DFT results

r2SCAN+rVV10 predicts that the band of the torsion of OH bonded to Si (mixed with the C-C stretch of CH3 bonded to C; N-Si stretch of SiH2 bonded to N and O; the higher in wavenumber of 2 such; one mode per cell) at the reacting site after the step O-SiMe3* + SiH2(NEt2)2 → O-SiH2(NEt2)* + SiMe3(NEt2) (earlier: SiMe3(NMe2) binds at O-H and loses NMe2 as HNMe2) on α-cristobalite SiO2(101) with a single-silanol density of 4.9 nm⁻² (1.6 nm² supercell) (remark: not checked against measurements; the product may have lower forms) has an infrared intensity (per cell, field normal to the surface) of 13 km/mol.
DFT-PBEsol predicts that the band of the Ga-O stretch of O bonded to Ga and Si (one mode per cell) at the reacting site after the step O-SiH3* + H2O → O-SiH2(OH)* + H2 (earlier: SiH3(NiPr2) binds at O-H and loses NiPr2 as HNiPr2) on amorphous InGaZnO4 surface carrying 6.9 × 10¹⁴ OH/cm² (1.2 nm² supercell) (remark: not checked against measurements; one small patch, and a learned potential made the glass; the product may have lower forms; rough, from few k-points) has an infrared intensity (per cell, summed over both in-plane directions) of 28 km/mol.
r2SCAN+rVV10 predicts that the band of the antisymmetric deformation of SiH3 bonded to Ge (mixed with the antisymmetric deformation of SiH3 bonded to Si; 2 modes per cell) at the reacting site after the step Si2H6(g) → SiH3* + SiH3* (at neighbouring atoms of two dimers in one row (bare Si and bare Ge)) on otherwise H-terminated Si(001)-2×1 (2.4 nm² supercell) (remark: not checked against measurements; the product may have lower forms) has an infrared intensity (per cell, field normal to the surface) of 1.0 km/mol.
rev-vdW-DF2 predicts that the band of the antisymmetric deformation of CH3 bonded to three Ru (2 modes per cell) at the reacting site after the step AlMe2(OiPr) → AlMe(OiPr)* + Me* on bare (0001)-oriented Ru (1.0 nm² supercell) (remark: not checked against measurements; the product may have lower forms) has an infrared intensity (per cell, field normal to the surface) of 0.1 km/mol.
DFT-PBEsol gives the band of the skeletal bend at CH bonded to two C and Ru (mixed with the antisymmetric Ru-C stretch of CH bonded to two C and Ru; 2 modes per cell) at the reacting site after the step O-H* + RuCp2 → O-Ru(C5H5)* + CpH on hydroxylated monoclinic HfO2(-111), with 2.3 terminal OH and 2.3 bridging OH per nm² (1.3 nm² cell) (remark: not checked against measurements; the product may have lower forms; rough, from few k-points) an infrared intensity (per cell, summed over both in-plane directions) of 220 km/mol.
rev-vdW-DF2 gives the band of the rock of CH3 bonded to two Rh (2 modes per cell) at the reacting site after the step OMe* → O* + CH3* (earlier: OMe is adsorbed alone) on bare (111)-oriented Rh (1.0 nm² supercell) (remark: not checked against measurements; the product may have lower forms) an infrared intensity (per cell, field normal to the surface) of 0.0 km/mol.
r2SCAN+rVV10 gives the band of the bend of OH bonded to two Al (the 3rd highest in wavenumber of 3 such; one mode per cell) at the reacting site before the step O-H* + Si(nPr)Cl3 → O-Si(nPr)Cl2* + HCl on hydroxyl-covered (0001) face of alpha-Al2O3 with 15.3 bridged OH groups/nm² (1.4 nm² supercell) (remark: not checked against measurements; less sure, as it couples to atoms that were held) an infrared intensity (per cell, field normal to the surface) of 3.8 km/mol.
DFT-PBEsol predicts that the band of the N-H stretch of weakly hydrogen-bonded NH bonded to two Si (one mode per cell) at the reacting site before the step N-HfCl3* + N2H4 → N-HfCl2(NHNH2)* + HCl (earlier: HfCl4 binds at N-H and loses Cl as HCl) on β-Si3N4(0001) with 6.0 NH2 and 6.0 NH per nm² (1.5 nm² cell) (remark: not checked against measurements; rough, from few k-points) has an infrared intensity (per cell, summed over both in-plane directions) of 350 km/mol.
r2SCAN+rVV10 predicts that the band of the symmetric Si-C stretch of CH3 bonded to Si (one mode per cell) at the reacting site after the step Si-H* + SiMe3(NMe2) → Si-SiMe3* + HNMe2 on Si0.5Ge0.5(100)-(2×1), with one H on each dimer atom (1.2 nm² cell) (remark: not checked against measurements; one random arrangement of the alloy; the product may have lower forms) has an infrared intensity (per cell, field normal to the surface) of 4.8 km/mol.
DFT-PBEsol predicts that the band of the up-and-down vibration of H bonded to three Mo (mixed with the in-plane vibration of H bonded to three Mo; one mode per cell) at the reacting site before the step NMe2* + H* → HNMe2 (earlier: HNMe2 dissociates at a bond to H) on bare (110)-oriented Mo (1.1 nm² supercell) (remark: not checked against measurements) has an infrared intensity (per cell, field normal to the surface) of 0.6 km/mol.